Q: What does DFT-r2SCAN give for a complex of the oxygen vacancy and calcium on the hafnium site in baddeleyite-type hafnia (O site with 3 Hf ligands, mean bond length 2.08 Å, net spin moment 1 μB when the charge is +1 and 0 μB when it is 0) (remark: one charge is never the lowest (negative U); one charge would lose its carrier to a band; the host also self-traps holes; from an extrapolated curve; such barriers missed their lab check, and real ones can be far lower)?
A: The classical barrier for hole capture at charge state 0 (configuration-coordinate diagram) is 0.21 eV and the Marcus barrier height for hole trapping at the defect with charge 0 is 0.24 eV.

Q: What does DFT-HSE06 give for a complex of a substitutional antimony atom and a substitutional platinum atom in silicon (net magnetization 1 μB (q = 0), 0 μB (q = -1)) (remark: the spin is unsure; such barriers missed their lab check, and real ones can be far lower)?
A: The classical electron capture barrier at charge 0 from the configuration coordinate diagram is 0.02 eV, the Marcus barrier for electron capture in charge state 0 is 0.00 eV and the Marcus barrier height for hole trapping at the defect with charge -1 is 0.66 eV.

Task: estimate the DD-r2SCAN result for a substitutional indium atom in diamond (carbon) (net magnetization 2 μB (q = +1), 1 μB (q = 0)) (remark: the carrier changes its orbital on the way; from an extrapolated curve; such barriers missed their lab check, and real ones can be far lower).
Answer: classical barrier for hole capture at charge state 0 (configuration-coordinate diagram) 0.75 eV

Task: estimate the DFT-HSE06 result for chlorine on the oxygen site in baddeleyite (zirconium dioxide) (at the O site with 3 Zr neighbors (average distance 2.09 Å), spin moment 0 μB in the +3 charge state and 1 μB in the +2 charge state, with the +2 charge state in a metastable structure) (remark: it has rearranged away from the named sites; the same atoms are lower as another defect; one charge is never the lowest (negative U); one vibration describes it poorly; the host also self-traps holes; such barriers missed their lab check, and real ones can be far lower).
Answer: classical barrier for hole capture at charge state +2 (configuration-coordinate diagram) 0.52 eV

Q: What does HISS give for rhenium on the aluminum site in aluminum nitride (spin magnetic moments of 4 and 5 μB in charge states 0 and -1, respectively, metastable in charge state 0) (remark: such barriers missed their lab check, and real ones can be far lower)?
A: The classical electron capture barrier at charge 0 from the configuration coordinate diagram is 0.37 eV and the Marcus barrier for electron capture in charge state 0 is 0.39 eV.

Q: What does DFT-r2SCAN give for C on O's site next to interstitial H in β-Ga2O3 [C2/m] (on the O site with 3 Ga neighbours at a mean 1.91 Å, net spin 1 μB at charge +2 and 0 μB at charge +1, in a metastable form at charge +1) (remark: it has rearranged away from the named sites; one charge is never the lowest (negative U); the host also self-traps holes; such barriers missed their lab check, and real ones can be far lower)?
A: The classical barrier for hole capture at charge state +1 (configuration-coordinate diagram) is 0.01 eV and the Marcus barrier height for hole trapping at the defect with charge +1 is 0.03 eV.

Task: estimate the HISS result for a complex of the gallium vacancy and beryllium on the gallium site in gallium(III) nitride (net magnetization 2 μB (q = -2), 1 μB (q = -3)) (remark: the pair isn't bound at some charges; from an extrapolated curve; such barriers missed their lab check, and real ones can be far lower).
Answer: classical barrier for hole capture at charge state -3 (configuration-coordinate diagram) 1.49 eV

Task: estimate the HISS result for Al on Si's site next to C on Si's site in alpha-quartz SiO2 [P3221] (net spin 2 μB at charge +1 and 1 μB at charge 0) (remark: the carrier changes its orbital on the way; from an extrapolated curve; such barriers missed their lab check, and real ones can be far lower).
Answer: classical barrier for hole capture at charge state 0 (configuration-coordinate diagram) 0.03 eV

Task: estimate the HISS result for molybdenum on the cadmium site in cadmium telluride (net magnetization 3 μB (q = +1), 4 μB (q = 0)) (remark: from an extrapolated curve; such barriers missed their lab check, and real ones can be far lower).
Answer: classical electron capture barrier at charge +1 from the configuration coordinate diagram 0.42 eV and classical barrier for hole capture at charge state 0 (configuration-coordinate diagram) 0.19 eV

Q: What does HISS give for nitrogen on the oxygen site in HZO [Pc, No. 7] (O site, CN = 2 Hf + 1 Zr, ⟨d⟩ = 2.11 Å, M = 1 μB (q = +2) and 0 μB (q = +1), metastable geometry for q = +2) (remark: the host also self-traps holes; such barriers missed their lab check, and real ones can be far lower)?
A: The classical barrier for hole capture at charge state +1 (configuration-coordinate diagram) is 0.11 eV and the Marcus barrier height for hole trapping at the defect with charge +1 is 0.08 eV.

Task: estimate the HISS result for cobalt on the titanium site in rutile (titania) (net magnetization 4 μB (q = -1), 3 μB (q = -2)) (remark: the spin is unsure; depends on the cell's size; the host also self-traps holes; such barriers missed their lab check, and real ones can be far lower).
Answer: classical barrier for hole capture at charge state -2 (configuration-coordinate diagram) 0.12 eV and Marcus barrier height for hole trapping at the defect with charge -2 0.13 eV

Q: What does DFT-HSE06 give for nickel on the yttrium site in cubic yttria [Ia3̄, No. 206] (at the Y site with 6 O neighbors (average distance 2.28 Å), spin moment 1 μB in the +2 charge state and 0 μB in the +1 charge state, with the +2 charge state in a metastable structure) (remark: the same atoms are lower as another defect; the host also self-traps holes; such barriers missed their lab check, and real ones can be far lower)?
A: The classical barrier for hole capture at charge state +1 (configuration-coordinate diagram) is 0.16 eV.

Task: estimate the DFT-r2SCAN result for C on Si's site next to a vacancy of Si in 4H-SiC [P63mc] (on the hexagonal site of Si and the hexagonal site of Si, net spin 1 μB at charge +1 and 0 μB at charge 0) (remark: the same atoms are lower as another defect; may be a broken-symmetry spin state; the spin is unsure; from an extrapolated curve; such barriers missed their lab check, and real ones can be far lower).
Answer: classical electron capture barrier at charge +1 from the configuration coordinate diagram 1.29 eV and Marcus barrier height for hole trapping at the defect with charge 0 0.08 eV

Task: estimate the DFT-r2SCAN result for B on Be's site in wurtzite BeO [P63mc] (net spin 0 μB at charge +1 and 1 μB at charge 0) (remark: one charge is never the lowest (negative U); one vibration describes it poorly; from an extrapolated curve; such barriers missed their lab check, and real ones can be far lower).
Answer: classical electron capture barrier at charge +1 from the configuration coordinate diagram 0.51 eV, Marcus barrier for electron capture in charge state +1 0.35 eV and Marcus barrier height for hole trapping at the defect with charge 0 0.89 eV

Q: What does DFT-r2SCAN give for C on Al's site in alpha-Al2O3 [R-3c] (net spin 1 μB at charge 0 and 0 μB at charge -1) (remark: it has rearranged away from the named sites; from an extrapolated curve; such barriers missed their lab check, and real ones can be far lower)?
A: The classical barrier for hole capture at charge state -1 (configuration-coordinate diagram) is 0.47 eV.

Q: What does DFT-HSE06 give for a fluorine interstitial in bixbyite indium(III) oxide [Ia3̄, No. 206] (net magnetization 1 μB (q = 0), 0 μB (q = -1)) (remark: one vibration describes it poorly; the host also self-traps holes; from an extrapolated curve; such barriers missed their lab check, and real ones can be far lower)?
A: The classical barrier for hole capture at charge state -1 (configuration-coordinate diagram) is 0.02 eV and the Marcus barrier height for hole trapping at the defect with charge -1 is 0.04 eV.